Computed values

| crystal | case | method | remark | result |
|---|---|---|---|---|
| amorphous Nb2O5 | reaction Nb-O + HF → Nb-F + H-O of one molecule with one Nb-O bond, at one 1.88 Å bond picked for a low product, with the attacked Nb bonded to 5 O, and the leaving O to 2 Nb at an angle of 99° to the bond | r2SCAN+rVV10 | a learned potential made the glass; other bonds change too; the molecule splits at another bond first; the attacked bond doesn't fully break | zero-point correction to the reaction energy (from the free gas and the empty glass) 0.11 eV |
| amorphous phase of Na2Si2O5 | reaction Na-O + HF → Na-F + H-O of one molecule with one Na-O bond, selected Na–O bond, r = 2.2 Å, low TS and product energy, Na (attacked) bound to 3 O, O (leaving) bound to 1 Si and 2 Na at 87° and 145° to the bond | r2SCAN+rVV10 | a learned potential made the glass; other bonds change too; the molecule falls apart with no barrier | zero-point correction to the reaction energy (from the free gas and the empty glass) 0.07 eV |
| otherwise H-covered Si(001)-2×1 with rebonded SB steps | reaction B2H6(g) → BH3* + BH3(g) (dissociative adsorption) at two neighbouring rebonded atoms at a step's foot (bare Si and bare Si), 4.73 nm² cell | r2SCAN+rVV10 | other bonds change too | zero-point correction to the reaction energy (from the separated reactants to the separated products) -0.21 eV |
| bare Co(0001) | reaction AlCl3 → AlCl2* + Cl* (dissociative adsorption), 0.84 nm² cell | r2SCAN+rVV10 | other bonds change too | zero-point correction to the reaction energy (from the separated reactants to the product) 0.00 eV |